Computed values

bromine-terminated silicon (100) in the 2×1 reconstruction (one Br at each end of every dimer), one impact of a neutral 25 eV Ne atom, normal incidence aimed 0.93 Å from Br and 0.70 Å from Si, the first 2.1 Å above the top and the second at the top, slab at 0 K, host's highest atom as depth zero with negative values above it by r2SCAN molecular dynamics (remark: one trajectory, not a mean) -> ΔE_pot(t = 250.5 fs) 12.10 eV, ΔE_pot(t = 586.5 fs) 7.89 eV
α-quartz SiO2(0001) with 9.7 geminal silanols per nm² and an OH-for-F exchange density of 9.7 nm⁻², one impact of a neutral 25 eV Ar atom, normal incidence aimed 1.19 Å from F and 1.39 Å from Si, the first 1.3 Å above the top and the second at the top, slab at 0 K, host's highest atom as depth zero with negative values above it by r2SCAN molecular dynamics (remark: one trajectory, not a mean) -> ΔE_pot(t = 1.2 fs) -0.01 eV, ΔE_pot(t = 7.1 fs) 0.10 eV, ΔE_pot(t = 13.1 fs) 1.15 eV, ΔE_pot(t = 19.3 fs) 4.68 eV, ΔE_pot(t = 20.7 fs) 5.09 eV, ΔE_pot(t = 26.5 fs) 3.31 eV